DFT results

Task: estimate the HSE06 result for Heusler LiRhGa2 (crystal structure from r2SCAN).
Answer: ρ₀λ figure of merit in the constant-mean-free-path approximation 8.21 ×10⁻¹⁶ Ω m²

Q: What does HSE06 give for Hf2PdH2 (I4/mmm, tetragonal) (crystal structure from r2SCAN)?
A: The ρ₀λ product along a (constant mean free path approximation) is 9.08 ×10⁻¹⁶ Ω m², the ρ₀λ product along c (constant mean free path approximation) is 8.37 ×10⁻¹⁶ Ω m² and the resistivity-mean free path product ρλ in the constant-λ approximation (from the orientationally averaged conductivity) is 8.83 ×10⁻¹⁶ Ω m².

Q: What does HSE06 give for hafnium tin carbide MAX phase (crystal structure from r2SCAN)?
A: The ρ₀λ product along a (constant mean free path approximation) is 11.7 ×10⁻¹⁶ Ω m², the ρ₀λ product along c (constant mean free path approximation) is 23.0 ×10⁻¹⁶ Ω m² and the resistivity-mean free path product ρλ in the constant-λ approximation (from the orientationally averaged conductivity) is 14.0 ×10⁻¹⁶ Ω m².

Q: What does LAK give for alpha′-Ag3In (Pm-3m) (remark: not checked against measurements)?
A: The ρ₀λ figure of merit in the constant-mean-free-path approximation is 9.13 ×10⁻¹⁶ Ω m².

Q: What does LAK give for NaCl-type scandium monophosphide (crystal structure from r2SCAN)?
A: The ρ₀λ figure of merit in the constant-mean-free-path approximation is 59.8 ×10⁻¹⁶ Ω m².

Q: What does r²SCAN give for La4CoCd (F-43m) (r2SCAN structure)?
A: The ρ₀λ figure of merit in the constant-mean-free-path approximation is 44.2 ×10⁻¹⁶ Ω m².

Q: What does LAK give for SrIrP (P2_13, cubic) (crystal structure from r2SCAN)?
A: The ρ₀λ figure of merit in the constant-mean-free-path approximation is 37.9 ×10⁻¹⁶ Ω m².

Task: estimate the LAK result for LaOs2Si2 (I4/mmm) (remark: not checked against measurements).
Answer: ρ₀λ product along a (constant mean free path approximation) 22.4 ×10⁻¹⁶ Ω m², ρ₀λ product along c (constant mean free path approximation) 10.1 ×10⁻¹⁶ Ω m² and (ρ₀λ)_avg, average over transport directions, constant mean free path 15.9 ×10⁻¹⁶ Ω m²

Q: What does r²SCAN give for CaPtGa (Pnma, orthorhombic) (r2SCAN-relaxed structure, b < a < c)?
A: The ρ₀λ product along a (constant mean free path approximation) is 14.5 ×10⁻¹⁶ Ω m², the product of bulk resistivity and electron mean free path for current along b, with constant mean free path is 10.5 ×10⁻¹⁶ Ω m², the ρ₀λ product along c (constant mean free path approximation) is 23.1 ×10⁻¹⁶ Ω m² and the resistivity-mean free path product ρλ in the constant-λ approximation (from the orientationally averaged conductivity) is 14.4 ×10⁻¹⁶ Ω m².

Q: What does r²SCAN give for Ag5Pb2O6 (P-31m) (r2SCAN structure)?
A: The ρ₀λ product along a (constant mean free path approximation) is 41.9 ×10⁻¹⁶ Ω m², the ρ₀λ product along c (constant mean free path approximation) is 80.0 ×10⁻¹⁶ Ω m² and the resistivity-mean free path product ρλ in the constant-λ approximation (from the orientationally averaged conductivity) is 49.8 ×10⁻¹⁶ Ω m².

Task: estimate the r²SCAN with spin–orbit coupling result for KAu4Sn2 (I-4c2, tetragonal) (crystal structure from r2SCAN).
Answer: ρ₀λ product along a (constant mean free path approximation) 23.4 ×10⁻¹⁶ Ω m², ρ₀λ product along c (constant mean free path approximation) 13.9 ×10⁻¹⁶ Ω m² and resistivity-mean free path product ρλ in the constant-λ approximation (from the orientationally averaged conductivity) 19.1 ×10⁻¹⁶ Ω m²

Q: What does LAK give for ZrTiAs (I4/mmm, tetragonal) (crystal structure from r2SCAN)?
A: The ρ₀λ product along a (constant mean free path approximation) is 13.3 ×10⁻¹⁶ Ω m², the ρ₀λ product along c (constant mean free path approximation) is 55.9 ×10⁻¹⁶ Ω m² and the resistivity-mean free path product ρλ in the constant-λ approximation (from the orientationally averaged conductivity) is 17.8 ×10⁻¹⁶ Ω m².

Q: What does LAK give for Sr2Bi3 (Pnna, orthorhombic) (crystal structure from r²SCAN, lattice constants ordered c < b < a) (remark: without dispersion, so weakly bound layers or chains may lie too far apart)?
A: The ρ₀λ product along a (constant mean free path approximation) is 145 ×10⁻¹⁶ Ω m², the product of bulk resistivity and electron mean free path for current along b, with constant mean free path is 29.5 ×10⁻¹⁶ Ω m², the ρ₀λ product along c (constant mean free path approximation) is 32.2 ×10⁻¹⁶ Ω m² and the resistivity-mean free path product ρλ in the constant-λ approximation (from the orientationally averaged conductivity) is 41.7 ×10⁻¹⁶ Ω m².

Task: estimate the r²SCAN with spin–orbit coupling result for Ni2Zn3Ge (Fd-3m) (r2SCAN structure).
Answer: ρ₀λ figure of merit in the constant-mean-free-path approximation 13.2 ×10⁻¹⁶ Ω m²

Q: What does r²SCAN give for molybdenum borosilicide (I4/mcm, tetragonal) (crystal structure from r2SCAN)?
A: The ρ₀λ product along a (constant mean free path approximation) is 11.1 ×10⁻¹⁶ Ω m², the ρ₀λ product along c (constant mean free path approximation) is 8.64 ×10⁻¹⁶ Ω m² and the resistivity-mean free path product ρλ in the constant-λ approximation (from the orientationally averaged conductivity) is 10.2 ×10⁻¹⁶ Ω m².

Task: estimate the r²SCAN with spin–orbit coupling result for Ag3BO3 (R32) (r2SCAN structure) (remark: the lattice has imaginary phonons at 295 K in one or more functionals).
Answer: ρ₀λ product along a (constant mean free path approximation) 129 ×10⁻¹⁶ Ω m², ρ₀λ product along c (constant mean free path approximation) 115 ×10⁻¹⁶ Ω m² and resistivity-mean free path product ρλ in the constant-λ approximation (from the orientationally averaged conductivity) 124 ×10⁻¹⁶ Ω m²

Q: What does LAK give for C16 Zr2Ni (I4/mcm, tetragonal) (crystal structure from r2SCAN)?
A: The ρ₀λ product along a (constant mean free path approximation) is 14.7 ×10⁻¹⁶ Ω m², the ρ₀λ product along c (constant mean free path approximation) is 19.2 ×10⁻¹⁶ Ω m² and the resistivity-mean free path product ρλ in the constant-λ approximation (from the orientationally averaged conductivity) is 16.0 ×10⁻¹⁶ Ω m².

Task: estimate the LAK result for Rh4Pb5 (Fmmm, orthorhombic) (crystal structure from r²SCAN, cell edges a, b, c in order of increasing length).
Answer: ρ₀λ product along a (constant mean free path approximation) 34.2 ×10⁻¹⁶ Ω m², product of bulk resistivity and electron mean free path for current along b, with constant mean free path 35.5 ×10⁻¹⁶ Ω m², ρ₀λ product along c (constant mean free path approximation) 18.2 ×10⁻¹⁶ Ω m² and resistivity-mean free path product ρλ in the constant-λ approximation (from the orientationally averaged conductivity) 26.7 ×10⁻¹⁶ Ω m²

Task: estimate the r²SCAN result for CaNiIn4 (Cmcm, orthorhombic) (DFT-r2SCAN optimised structure, a_0 < c_0 < b_0).
Answer: ρ₀λ product along a (constant mean free path approximation) 12.3 ×10⁻¹⁶ Ω m², product of bulk resistivity and electron mean free path for current along b, with constant mean free path 21.8 ×10⁻¹⁶ Ω m², ρ₀λ product along c (constant mean free path approximation) 16.9 ×10⁻¹⁶ Ω m² and resistivity-mean free path product ρλ in the constant-λ approximation (from the orientationally averaged conductivity) 16.1 ×10⁻¹⁶ Ω m²

Q: What does LAK give for B2 ZrRu (Pm-3m, cubic) (crystal structure from r2SCAN)?
A: The ρ₀λ figure of merit in the constant-mean-free-path approximation is 17.9 ×10⁻¹⁶ Ω m².

Task: estimate the r²SCAN with spin–orbit coupling result for AuCu3-type ScIn3 (crystal structure from r2SCAN).
Answer: ρ₀λ figure of merit in the constant-mean-free-path approximation 11.3 ×10⁻¹⁶ Ω m²

Task: estimate the r²SCAN result for LaB2C2 (P4/mbm, tetragonal) (crystal structure from r2SCAN).
Answer: ρ₀λ product along a (constant mean free path approximation) 14.5 ×10⁻¹⁶ Ω m², ρ₀λ product along c (constant mean free path approximation) 27.4 ×10⁻¹⁶ Ω m² and resistivity-mean free path product ρλ in the constant-λ approximation (from the orientationally averaged conductivity) 17.2 ×10⁻¹⁶ Ω m²

Task: estimate the r²SCAN result for Sc2Pt (Pnma, orthorhombic) (r2SCAN-relaxed structure, b < a < c).
Answer: ρ₀λ product along a (constant mean free path approximation) 34.8 ×10⁻¹⁶ Ω m², product of bulk resistivity and electron mean free path for current along b, with constant mean free path 16.4 ×10⁻¹⁶ Ω m², ρ₀λ product along c (constant mean free path approximation) 19.5 ×10⁻¹⁶ Ω m² and resistivity-mean free path product ρλ in the constant-λ approximation (from the orientationally averaged conductivity) 21.3 ×10⁻¹⁶ Ω m²

Task: estimate the r²SCAN result for Li2PtGa (F-43m, cubic) (crystal structure from r2SCAN).
Answer: ρ₀λ figure of merit in the constant-mean-free-path approximation 8.61 ×10⁻¹⁶ Ω m²